First-principles data

Q: What does PBEsol give for a neutral Si vacancy (site 3 of 4) in SnSi4C5 (Cm) (30-atom cell, from the pure elements)?
A: The defect formation enthalpy ΔHf is 7.91 eV.

Q: What does mBJ give for HfZrPbSiO8 (I-4m2)?
A: The electron effective mass is 1.07 m₀.

Task: estimate the r²SCAN+D3(BJ) result for a 2D sheet of HfSnSe2Te2 (Pm) (1-layer-thick film).
Answer: energy of cleavage 0.29 J/m^2

Task: estimate the PBE+D3(BJ) result for a neutral vacant Nb site (site 2 of 2) in Nb3SnS8 (Imm2) (24-atom supercell, referenced to the pure elements).
Answer: defect formation enthalpy ΔHf 3.45 eV

Q: What does PBEsol give for KO3Br (R3m)?
A: The electron effective mass is 0.67 m₀.

Task: estimate the MACE-MPA-0 (machine-learned potential) result for a neutral vacant N site (next to 2 Al and 4 Sc) in Sc3AlN4 (Pm-3m) (32-atom supercell, referenced to the pure elements).
Answer: defect formation enthalpy ΔHf 2.40 eV

Task: estimate the SevenNet-l3i5 (machine-learned potential) result for MgCd4Zn3O8 (Pm).
Answer: incompressibility 109 GPa

Task: estimate the PET-MAD-S 1.6 (machine-learned potential) result for WMoN2 (Pnnm).
Answer: minimum optical phonon frequency ω_min at the Γ point (imaginary modes negative) -233.2 cm⁻¹